Simulation summary

Within HSE06+D3(BJ), TaNaOCl4 (space group C2) is found to have a calculated band gap Eg of 4.07 eV.
AlIrCoTa (space group Pmmm) (lattice parameters set to TaRuIrAl values) was studied in PBEsol+DMFT, where its calculated band gap Eg equals 0.00 eV.
SnInMg2Sr (space group I4mm) (sheared by +5.4% between the [110] and [001] axes) was studied in LDA, where its calculated band gap Eg equals 0.00 eV.
Within HSE06, Al4AsSb3 (space group Amm2) (at 3 GPa) is found to have a calculated band gap Eg of 1.22 eV.
Within GGA-PBEsol, GaNiHf (space group I4mm) is found to have a calculated band gap Eg of 0.00 eV.
Sr3Na3AsSb2 (space group P-62m) (lattice parameters set to Na3Ba3AsSb2 values) was studied in HSE06, where its calculated band gap Eg equals 1.25 eV.
Within evGW0@r2SCAN, ZrSrTeO6 (space group P312) is found to have a calculated band gap Eg of 5.47 eV.
As measured, unstrained SnS2 (hexagonal, P-3m1) has a band gap of 2.3 eV. 1T-SnS2 ((10-10) in-plane biaxial strain of +0.8%) was studied in HSE06+D3, where its calculated band gap Eg equals 2.46 eV.
Within HISS, MgPb3Sn2Te6 (space group C2/m) (at 8 GPa) is found to have a calculated band gap Eg of 0.58 eV.
Ga4InAgS4Se4 (space group P-42m) was studied in DD-PBE0, where its calculated band gap Eg equals 1.40 eV.
AlIn2ScN4 (space group Cmmm) (uniaxial strain ε = -3% along [001]) was studied in TASK, where its calculated band gap Eg equals 1.82 eV.
TiCdCu2S2Se2 (space group Fmm2) (lattice parameters set to Cu2ZnTiS2Se2 values) was studied in LDA+U, where its calculated band gap Eg equals 0.66 eV.
Within LDA, Mg4TiAg (space group P4/mmm) is found to have a calculated band gap Eg of 0.00 eV.
ordered Mg0.2Cd0.8S (space group R3m) was studied in HSE06, where its calculated band gap Eg equals 2.35 eV.
Experiment gives Sc2O3 (Ia-3) a band gap of 5.7 eV. Sc2O3 (space group C2/m) was studied in HSE06, where its calculated band gap Eg equals 5.54 eV.
Within M06, Hg2MgTe3 (space group P3m1) is found to have a calculated band gap Eg of 1.17 eV.
Within rVV10, C6H4ClNO2 (space group P1) (external pressure of 4 GPa) is found to have a calculated band gap Eg of 2.76 eV.
InB3N4 (space group Cm) (+1% (001) biaxial strain, out-of-plane dimension fixed) was studied in HSE06, where its calculated band gap Eg equals 1.93 eV.
Sc2ZnGeO6 (space group R3) (+3.6% shear strain between [11-20] and [1-100]) was studied in DD-PBE0, where its calculated band gap Eg equals 5.82 eV.
RuIrW2 (space group Cmmm) was studied in OFR2, where its calculated band gap Eg equals 0.00 eV.
Ruddlesden-Popper SnBa2O4 (space group I4/mmm) (under uniaxial strain of +4.5% in the [100] direction, other dimensions fixed) was studied in GW (G₀W₀@HSE06), where its calculated band gap Eg equals 4.62 eV.
Experimentally, Al3Ti (phase not stated) has a band gap of 0 eV (metallic, no gap). Within HISS, Al3Ti (space group Pmmm) is found to have a calculated band gap Eg of 0.00 eV.
In experiments on unstrained ZnSe (wurtzite, P63mc), the band gap is 2.83 eV. Within TASK, wurtzite ZnSe (space group P63mc) (-4.5% (10-10) biaxial strain, out-of-plane dimension fixed) is found to have a calculated band gap Eg of 3.29 eV.
When YCuO2 (phase not stated) is measured, the optical gap is 3.5 eV. 2H-YCuO2 (space group P63/mmc) was studied in MS-PBEl, where its calculated band gap Eg equals 2.81 eV.